1. reaction Al(C2H5)3(g) + NiCp(NO)(g) → NiAl(s) + 5 C2H4(g) + CO(g) + 1/2 N2(g): r2SCAN+rVV10//rev-vdW-DF2 (remark: this method missed its lab check, putting depositions too far uphill) ΔE_rxn (electronic) 0.54 eV, Gibbs free energy change at 200 °C for gaseous reactants and products each at 1 bar -2.93 eV, Gibbs free energy change at 300 °C for gaseous reactants and products each at 1 bar -3.58 eV, Gibbs free energy change at 400 °C for gaseous reactants and products each at 1 bar -4.23 eV
2. reaction W((CH3)3CN)2(N(CH3)2)2(g) + 2 Zn(C2H5)2(g) → W(s) + 2 Zn(g) + 2 CH3C(CH2)CH3(g) + 4 C2H4(g) + 4 HCN(g) + 7 H2(g): optB88-vdW//rev-vdW-DF2 (remark: this method missed its lab check, putting depositions too far uphill) ΔE_rxn (electronic) 13.20 eV, Gibbs free energy change at 200 °C for gaseous reactants and products each at 1 bar 0.71 eV, Gibbs free energy change at 300 °C for gaseous reactants and products each at 1 bar -1.47 eV, Gibbs free energy change at 400 °C for gaseous reactants and products each at 1 bar -3.65 eV